Task: estimate the r2SCAN+rVV10 result for Cl$_{6}$InPrRb$_{2}$ in P2$_{1}$/c.
Answer: modulus of elasticity in shear 5 GPa and elastic modulus 14 GPa

Q: What does HSE06 give for ordered CdTe$_{0.5}$S$_{0.5}$ in P$\bar{4}$m2 (carriers: both)?
A: The smallest HSE06 direct gap between the first and second conduction bands near the band edge (up to 5 eV) is 1.34 eV, the HSE06 hole effective mass along the lightest direction is 0.33 m_0, the HSE06 hole effective mass along the heaviest direction is 25.29 m_0, the assured m*$_{DOS}$,h (HSE06) is 0.68 m_0, the valence band complexity factor N$_{v}$*K* from HSE06 is 1.6 and the assured HSE06 complexity factor for holes is 1.6.

Q: What does r2SCAN give for CaCuKNaO$_{2}$ in I$\bar{4}$m2?
A: The bulk modulus is 56 GPa.

Task: estimate the r2SCAN result for Br$_{5}$H$_{4}$In$_{4}$N in P$\bar{4}$.
Answer: electronic contribution to the dielectric constant from r2SCAN 5.77

Task: estimate the Boltzmann equation in r2SCAN+U result for B$_{2}$GeMnO$_{6}$ in R$\bar{3}$ (temperature: 300).
Answer: mean relative phonon linewidth at 300 K (BTE, r2SCAN+U) 1.01 % and wave-like tunneling fraction of the lattice thermal conductivity at 300 K from the Boltzmann transport equation with r2SCAN+U 2.04 %

Task: estimate the r2SCAN result for Ba$_{4}$NiP$_{2}$ in I$\bar{4}$2d.
Answer: bulk modulus 30 GPa

Q: What does HSE06 give for rock-salt CdS in Fm$\bar{3}$m?
A: The net spin moment is 0.00 Bohr magnetons per atom.

Q: What does HSE06 give for CaCo$_{6}$O$_{12}$ in P$\bar{1}$ (temperature: 300)?
A: The four-phonon scattering fraction for heat-carrying phonons at 300 K (BTE, HSE06) is 4.1 % and the κ-weighted median phonon MFP (HSE06, BTE, 300 K) is 42.3 nm.

Task: estimate the r2SCAN result for As$_{3}$CaCoFeTiW in P3m1.
Answer: net spin moment 0.00 Bohr magnetons per atom

Q: What does HSE06 give for ThZnSiO in P4/nmm?
A: The calculated density is 8.32 g/cm3.

Task: estimate the r2SCAN result for O$_{2}$TlY in R$\bar{3}$m (temperature: 300, carriers: electrons, doping: 19).
Answer: high-frequency dielectric constant ε$_{∞}$ used in the AMSET calculation 6.1

Task: estimate the r2SCAN result for the (1 0 $\bar{1}$) face of BaLaO$_{13}$Si$_{3}$Y$_{3}$ in P2$_{1}$ (remark: perhaps lowered by a distortion).
Answer: surface energy per unit area 1.15 J/m^2

Task: estimate the r2SCAN+rVV10 result for the (1 0 7) face of As$_{2}$BaBe$_{8}$P$_{4}$ in I$\bar{4}$m2.
Answer: surface energy per unit area 0.74 J/m^2

Task: estimate the r2SCAN+rVV10 result for BeGa$_{2}$Se$_{4}$ in I$\bar{4}$.
Answer: calculated density 5.00 g/cm3, decomposition energy (negative if stable) -10 meV/atom and cohesive energy (E$_{coh}$) 3.74 eV per atom

Task: estimate the r2SCAN result for ZnSb2 in P41212.
Answer: modulus of elasticity in shear 25 GPa and elastic modulus 62 GPa

Q: What does r2SCAN give for Sc6Co5Cu3Sn6 in P3m1?
A: The formation energy is -0.48 eV per atom.